Simulation summary

compound; space group; system; theory; remark; result; experiment
Ca2 Nd1 O6 Ru1; Fm-3m, no. 225; -; SOGGA11; doubtful; "density of states within about 0.2 eV of the Fermi energy 0.815 states/eV per atom; spin polarization around the Fermi energy 48.32 %; largest atomic spin magnetic moment 2.074 Bohr magnetons"; -
B1 CdO; -; -; DFT (LDA); -; "density of states within about 0.2 eV of the Fermi energy 0.253 states/eV per atom; mean Fermi speed 2.271 10⁵ m/s"; -
BeHgCuTe3; Imm2; -; DFT (r2SCAN); -; density of states within about 0.2 eV of the Fermi energy 0.371 states/eV per atom; -
Mo1 Re1 S3 Se1; P3m1, no. 156; under 4 GPa; DFT (LDA); -; "density of states within about 0.2 eV of the Fermi energy 0.570 states/eV per atom; largest atomic spin magnetic moment 0.000 Bohr magnetons"; -
Hf1 S6 Ta1 Zr1; P3m1, no. 156; at the lattice parameters of HfZrTaSe6; v2-sregTM; -; density of states within about 0.2 eV of the Fermi energy 0.327 states/eV per atom; -
Al3 Pt2; P-3m1, no. 164; +1% [11-20] uniaxial strain; LAK; -; density of states within about 0.2 eV of the Fermi energy 0.164 states/eV per atom; -
Fe1 Ga5 U1; P4/mmm, no. 123; -; mBEEF; doubtful; "density of states within about 0.2 eV of the Fermi energy 0.759 states/eV per atom; spin polarization around the Fermi energy 29.54 %; largest atomic spin magnetic moment 2.007 Bohr magnetons"; -
Ga1 O6 V2; C2/m, no. 12; -; TPSS; -; "density of states within about 0.2 eV of the Fermi energy 0.348 states/eV per atom; spin polarization around the Fermi energy 98.74 %; largest atomic spin magnetic moment 0.507 Bohr magnetons"; -
Rh3 V1; Pm-3m, no. 221; +2.4% biaxial strain in (111), no Poisson relaxation; DFT (PBEsol); -; "density of states within about 0.2 eV of the Fermi energy 0.637 states/eV per atom; mean Fermi speed 4.610 10⁵ m/s; strain energy per atom 31.18 meV per atom; mean in-plane stress (negative in compression) 14.84 GPa"; -
Ag1 Ni2 S4 V1; P-42m, no. 111; +2% biaxial strain in (001), no Poisson relaxation; DFT (LDA); doubtful: the smearing may have much effect on the result; "density of states within about 0.2 eV of the Fermi energy 1.156 states/eV per atom; largest atomic spin magnetic moment 0.000 Bohr magnetons"; -
K2 N2 Ti1; P-3m1, no. 164; -2.4% isotropic strain within the (0001) plane; r²SCAN+rVV10; -; "density of states within about 0.2 eV of the Fermi energy 0.415 states/eV per atom; strain energy per atom 13.19 meV per atom; mean in-plane stress (negative in compression) -5.030 GPa"; -
Au4 Ti1; I4/m, no. 87; -; LAK; doubtful: the average over energy may be far from the value at the Fermi level itself, and can even change the other way; density of states within about 0.2 eV of the Fermi energy 0.633 states/eV per atom; -
Sc2IrZn; Fm-3m; -; DFT (LDA); -; "density of states within about 0.2 eV of the Fermi energy 0.532 states/eV per atom; mean Fermi speed 5.223 10⁵ m/s"; -
Ir1 Mn3; I4/mmm, no. 139; +2.4% isotropic strain within the (001) plane; DFT (PBEsol); -; "density of states within about 0.2 eV of the Fermi energy 1.397 states/eV per atom; spin polarization around the Fermi energy 6.15 %; largest atomic spin magnetic moment 0.648 Bohr magnetons; strain energy per atom 18.05 meV per atom; mean in-plane stress (negative in compression) 10.50 GPa"; unstrained Ir1 Mn3 (phase not stated): ordered moment 2.6 μB (for Mn)
La4Co2Cu; R-3m; -; DFT (r2SCAN); -; density of states within about 0.2 eV of the Fermi energy 0.682 states/eV per atom; -
Cu1 O2 Te1 Tl5; P4/mmm, no. 123; -; DFT (PBEsol); -; density of states within about 0.2 eV of the Fermi energy 0.306 states/eV per atom; -
Ga2 Gd1 La1 Ni4; P-6m2, no. 187; under 12 GPa; DFT (r2SCAN); -; "density of states within about 0.2 eV of the Fermi energy 0.495 states/eV per atom; spin polarization around the Fermi energy 2.39 %; largest atomic spin magnetic moment 6.820 Bohr magnetons"; -
C2 Hf3 N3 W2; R3m, no. 160; -; hybrid DFT (HSE06); -; density of states within about 0.2 eV of the Fermi energy 0.314 states/eV per atom; -
Cu2 Gd1; Imma, no. 74; +3% isotropic strain within the (001) plane; hybrid DFT (HSE06); -; "density of states within about 0.2 eV of the Fermi energy 0.544 states/eV per atom; spin polarization around the Fermi energy 10.44 %; largest atomic spin magnetic moment 7.176 Bohr magnetons"; -
Au1 S1 Sb1; C2/m, no. 12; -; DFT (r2SCAN); -; density of states within about 0.2 eV of the Fermi energy 0.201 states/eV per atom; -
body-centered cubic Sn; -; under 4.5 GPa; HSE03; -; "density of states within about 0.2 eV of the Fermi energy 0.497 states/eV per atom; mean Fermi speed 17.18 10⁵ m/s"; -
SbS2H; R3m; -; r²SCAN+D3(BJ); -; "density of states within about 0.2 eV of the Fermi energy 0.622 states/eV per atom; mean Fermi speed 4.390 10⁵ m/s"; -
Ni3 P2; P-4m2, no. 115; +2% [100] uniaxial strain; DFT (LDA); -; density of states within about 0.2 eV of the Fermi energy 0.743 states/eV per atom; -
C2 N3 V3 W2; R3m, no. 160; -; rSCAN; doubtful: the average over energy may be far from the value at the Fermi level itself, and can even change the other way; density of states within about 0.2 eV of the Fermi energy 0.598 states/eV per atom; -
Au1 Cu2 La1; Cmcm, no. 63; -; r²SCAN+D4; -; density of states within about 0.2 eV of the Fermi energy 0.509 states/eV per atom; -
Au6 In1 Sn1; Cmmm, no. 65; under +1.5% shear between [100] and [010]; r²SCAN-L; -; density of states within about 0.2 eV of the Fermi energy 0.357 states/eV per atom; -
Ca1 O1 Pd1 S2; Cmcm, no. 63; at the lattice parameters of SrPdS2O; r²SCAN+D3(BJ)-ATM; -; density of states within about 0.2 eV of the Fermi energy 0.396 states/eV per atom; -
Co8Ge; I4/mmm; -; OFR2; -; "density of states within about 0.2 eV of the Fermi energy 0.996 states/eV per atom; spin polarization around the Fermi energy -57.30 %; largest atomic spin magnetic moment 1.515 Bohr magnetons"; -
Au2 Hg1 Sc3; P4/mmm, no. 123; -; HSE12s; -; density of states within about 0.2 eV of the Fermi energy 0.459 states/eV per atom; -
Pt1 Rh1 Ta2; Cmmm, no. 65; -; TPSS; -; "density of states within about 0.2 eV of the Fermi energy 0.678 states/eV per atom; mean Fermi speed 5.723 10⁵ m/s"; -
Cd2NiO3; P-3m1; -; DFT (r2SCAN); -; "density of states within about 0.2 eV of the Fermi energy 0.066 states/eV per atom; spin polarization around the Fermi energy 85.39 %; largest atomic spin magnetic moment 1.611 Bohr magnetons"; -
Nb6Re; R-3; -; MS2; -; density of states within about 0.2 eV of the Fermi energy 0.953 states/eV per atom; -